Simulation summary

We ran HSE06 on RbAuC2 (P4/mmm) and found that its theoretical Eg is 2.97 eV.